Computed values

Compound & Symmetry & Case & Functional & Remark & Result \\
\hline
NbW$_2$ & Fmmm, orthorhombic & - & PBE & - & average volume per atom 16.7 Å³/atom \\
YInN2 & P4/nmm & - & PBE & doubtful & static ε$_r$ 69.6 \\
Cu$_2$Nb$_4$O$_{11}$ & C2/m, monoclinic & - & PBEsol & - & average volume per atom 13.7 Å³/atom \\
indium niobate & Cmmm, orthorhombic & ε$_{biax}$ = +1% in the (001) plane & LDA & - & harmonic average of the effective mass of holes over crystal directions 1.946 mₑ; E(ε) − E(0) 2.539 meV atom⁻¹; direction-averaged in-plane stress σ$_{ip}$ (positive for tension) 3.254 GPa \\